First-principles data

formula; symmetry; system; theory; remark; result; lab value
YGaAlN₃; Cm; -; PBE; -; "cell parameter a 5.860 angstrom; b 10.26 angstrom; c 5.229 angstrom; density ρ 4.809 g/cm3; mean nearest-neighbor separation 1.981 angstrom; β (conventional cell) 90.09 degrees"; -
TaBGe2; R3m; -; r²SCAN; -; "DOS near E_F (about ±0.2 eV) 0.275 states/eV per atom; mean Fermi velocity ⟨v_F⟩ 8.026 10⁵ m/s"; -
Hg₂SeTe; C2/m; -; PBEsol; -; "density ρ 9.961 g/cm3; mean nearest-neighbor separation 2.798 angstrom; cell parameter a 13.78 angstrom; b 4.116 angstrom; c 7.264 angstrom; β (conventional cell) 100.3 degrees"; -
TaWS₄; P6̄m2; -; MACE-MPA-0 (machine-learned potential); doubtful: it includes the strain energy of another functional's geometry; enthalpy of formation -0.89 eV per atom; -
PbZnTe₂; R3̄m; -; PBEsol; -; cell volume per atom 27.6 Å³ per atom; -
AuCu3-type lanthanum tristannide; -; -; PBE; -; DOS near E_F (about ±0.4 eV) 0.503 states/eV per atom; -
InGa2AlO6; R3; -3% uniaxial strain along [1-100]; PBEsol; -; effective mass of electrons 0.25 m₀; -
Rh (metallic rhodium); Fm3̄m; -; r²SCAN; -; bulk modulus B_0 281 GPa; bulk modulus 280.1 GPa (fcc)
Al₃As₂PO₁₂; C2; -0.8% uniaxial strain parallel to [001]; PBE; doubtful; direction-averaged hole mass m_h (harmonic mean) 8.550 m₀; -
Hf₅CN₄; R3̄m; -3.6% (0001) biaxial strain; PBEsol; -; "cell parameter a 3.086 angstrom; c 40.28 angstrom; density ρ 14.41 g/cm3; mean nearest-neighbor separation 2.221 angstrom; shortest C nearest-neighbour distance 2.223 angstrom; distance from carbon to the furthest atom in its first coordination sphere 2.223 angstrom"; -
ScGa2AlO6; R3; -1% uniaxial strain along [11-20]; MACE-MPA-0 (machine-learned potential); -; "E_strained − E_unstrained 0.783 meV/atom; σ_uniaxial (tensile > 0) -2.470 GPa"; -
La₂YAl₃O₉; P4/mmm; -; MACE-MPA-0 (machine-learned potential); -; bulk modulus B_0 196 GPa; -